formula; system; method; remark; l = 0 component of the spin population in the atom's PAW augmentation sphere [electrons]; p-orbital spin population in the atom's PAW sphere [electrons]; d spin density integrated over the atom's PAW sphere [electrons]
low-density a-InGaZnO4 model with ρ = 4.75 g·cm⁻³; "In atom (neighbours O at 2.05, 2.07, 2.09 and 2.10 Å; nearest metal Ga at 3.17 Å; 4.37 Å from the defect) at an O vacancy (charge +1; the missing O was bonded to 1 In and 2 Ga; nearest metals In at 1.7 Å, Ga at 1.8 Å, Ga at 2.3 Å, Ga at 3.2 Å and Ga at 3.6 Å)"; LAK on r2SCAN geometries; "a learned potential made the glass; this form is never the stable one in HSE06"; 0.002; 0.001; 0.000